Computed values

When the gas-phase protolysis CoCp2 + HCl → CoCpCl + CpH is calculated with ωB97X-D3(BJ), the Co-Cl bond length in the first product (bond formed by the reaction) is 2.13 angstrom, the Mayer bond index for the Co-Cl bond formed in the first product is 1.04, the partial atomic charge (Hirshfeld) on Co in product 1 is 0.32 e, the H-C bond length in the second product (bond formed by the reaction) is 1.11 angstrom and the Mayer's bond order for the new hydrogen-carbon bond in the second-listed product is 0.92.